DFT results

gas-phase reaction ScCp2Cl → ScCp2 + Cl | a collision-limit estimate on ωB97M(2)//PBE0-D3(BJ) with Lindemann falloff (remark: not checked against measurements) | log10 of the upper limit to the rate constant in s⁻¹ at 300 °C in 100 Pa of N$_2$ -27.6
gas-phase reaction WO2I2 → WOI2 + O | a collision-limit estimate on ωB97M(2)//PBE0-D3(BJ) with Lindemann falloff (remark: not checked against measurements) | log10 of the upper limit to the rate constant in s⁻¹ at 300 °C in 100 Pa of N$_2$ -44.6
the gas-phase reaction Ir(hfac)(CO)2 → Ir(CO)2 + hfac, hfac: hexafluoroacetylacetonate | a collision-limit estimate on PBE0-D3(BJ) with Lindemann falloff (remark: not checked against measurements; spin-orbit coupling is treated only roughly) | log10 of the upper limit to the rate constant in s⁻¹ at 300 °C in 100 Pa of N$_2$ -20.1
gas-phase reaction Al(dmap)(CH3)2 → Al(CH3NCH2CH(CH3)O)(CH3)2 + CH3, dmap: 1-dimethylamino-2-propoxide | a collision-limit estimate on CCSD(T)//PBE0-D3(BJ) with Lindemann falloff (remark: not checked against measurements) | log10 of the upper limit to the rate constant in s⁻¹ at 300 °C in 100 Pa of N$_2$ -10.4
gas-phase reaction Pt(acac)2 → Pt(CH3C(O)CHCO)(acac) + CH3, acac: acetylacetonate | a collision-limit estimate on ωB97M(2)//PBE0-D3(BJ) with Lindemann falloff (remark: not checked against measurements) | log10 of the upper limit to the rate constant in s⁻¹ at 300 °C in 100 Pa of N$_2$ -10.9
gas-phase reaction NbBr5 → NbBr4 + Br | a collision-limit estimate on ωB97M(2)//PBE0-D3(BJ) with Lindemann falloff (remark: not checked against measurements) | log10 of the upper limit to the rate constant in s⁻¹ at 300 °C in 100 Pa of N$_2$ -2.8
gas-phase reaction cyclo[C(CH2CH3)CH2CH2CH2CH] → cyclo[C(CH2)CH2CH2CH2CH] + CH3 | a collision-limit estimate on ωB97M-V//PBE0-D3(BJ) with Lindemann falloff (remark: not checked against measurements) | log10 of the upper limit to the rate constant in s⁻¹ at 300 °C in 100 Pa of N$_2$ -9.8
gas-phase reaction Al(CH3CH(CH2)CH3)2(N(CH3)2) → Al(CH3CH(CH2)CH3)(CH3CHCH2)(N(CH3)2) + CH3 | a collision-limit estimate on ωB97M-V//PBE0-D3(BJ) with Lindemann falloff (remark: not checked against measurements) | log10 of the upper limit to the rate constant in s⁻¹ at 300 °C in 100 Pa of N$_2$ -11.4
gas-phase reaction Ni(PF3)4 → Ni(PF3)3 + PF3 | a collision-limit estimate on PBE0-D3(BJ) with Lindemann falloff (remark: not checked against measurements) | log10 of the upper limit to the rate constant in s⁻¹ at 300 °C in 100 Pa of N$_2$ 6.2
the gas-phase reaction cyclo[C(CCH)CHCHCHCHCH] → cyclo[C(CCH)CHCCHCHCH] + H | a collision-limit estimate on r²SCAN-D4//PBE0-D3(BJ) with Lindemann falloff (remark: not checked against measurements) | log10 of the upper limit to the rate constant in s⁻¹ at 300 °C in 100 Pa of N$_2$ -23.6
gas-phase reaction Mo((CH3)3CN)2Cl2 → Mo((CH3)3CN)2Cl + Cl | a collision-limit estimate on ωB97M-V//PBE0-D3(BJ) with Lindemann falloff (remark: not checked against measurements) | log10 of the upper limit to the rate constant in s⁻¹ at 300 °C in 100 Pa of N$_2$ -18.8
gas-phase reaction Hf(N(CH3)2)3Cp → Hf(N(CH3)2)2Cp + N(CH3)2 | a collision-limit estimate on r²SCAN-D4//PBE0-D3(BJ) with Lindemann falloff (remark: not checked against measurements) | log10 of the upper limit to the rate constant in s⁻¹ at 300 °C in 100 Pa of N$_2$ -11.6
gas-phase reaction Ru(MeCp)2 → Ru(cyclo[C(CH2)CHCHCHCH])(MeCp) + H | a collision-limit estimate on r²SCAN-D4//PBE0-D3(BJ) with Lindemann falloff (remark: not checked against measurements) | log10 of the upper limit to the rate constant in s⁻¹ at 300 °C in 100 Pa of N$_2$ -16.0
the gas-phase reaction MoO2I2 → MoOI2 + O | a collision-limit estimate on PBE0-D3(BJ) with Lindemann falloff (remark: not checked against measurements) | log10 of the upper limit to the rate constant in s⁻¹ at 300 °C in 100 Pa of N$_2$ -34.0
gas-phase reaction CH3CH(CH3)NCCHNC(CH3)CH3 → CH3C(CH3)NCHCN + CH3CHCH3 | a collision-limit estimate on CCSD(T)//PBE0-D3(BJ) with Lindemann falloff (remark: not checked against measurements) | log10 of the upper limit to the rate constant in s⁻¹ at 300 °C in 100 Pa of N$_2$ 3.5
gas-phase reaction CH3CH(CH3)NCHCHO → CH3CHNCHCHO + CH3 | a collision-limit estimate on ωB97M-V//PBE0-D3(BJ) with Lindemann falloff (remark: not checked against measurements) | log10 of the upper limit to the rate constant in s⁻¹ at 300 °C in 100 Pa of N$_2$ -7.4